First-principles data

Task: estimate the TM result for BiF$_6$Tl (R-3, No. 148).
Answer: volume 15 Å³ per atom

Q: What does PET-OMAD-S (machine-learned potential) give for wurtz-kesterite Ag$_2$S$_4$SiZn?
A: The volume is 20 Å³ per atom.

Q: What does PBEsol give for GeRh$_2$SiSr (Cm, No. 8)?
A: The volume is 18 Å³ per atom.

Task: estimate the PBEsol result for AgAuIn$_5$Pd$_5$ (Cm, No. 8) (-1% isotropic strain within the (100) plane).
Answer: volume 20 Å³ per atom

Task: estimate the HSE06 result for Sr2Zr3O8 (C2/m) (at 8 GPa).
Answer: volume 14 Å³ per atom

Task: estimate the LDA result for Cd$_3$S$_2$Se (P6$_3$mc, No. 186) (2 GPa).
Answer: volume 24 Å³ per atom

Q: What does r2SCAN give for Al$_2$PbS$_4$ (I422, No. 97)?
A: The volume is 23 Å³ per atom.

Task: estimate the MACE-MPA-0+D3(BJ) (machine-learned potential) result for Cd$_4$HgSe$_2$Te$_3$ (R3m, No. 160).
Answer: volume 33 Å³ per atom

Q: What does PBEsol give for BiLa$_4$S$_7$ (P-4m2, No. 115) (3 GPa)?
A: The volume is 22 Å³ per atom.

Q: What does r2SCAN give for Pb7S5Se2 (C2/m) (+3% biaxial strain in the (001) plane)?
A: The volume is 28 Å³ per atom.

Q: What does PET-OMat-S (machine-learned potential) give for Cr$_3$MnTe$_4$ (P-42m, No. 111)?
A: The volume is 31 Å³ per atom.

Q: What does PBEsol give for CN$_2$O$_3$Ti$_{12}$ (Cmm2, No. 35) (10 GPa)?
A: The volume is 12 Å³ per atom.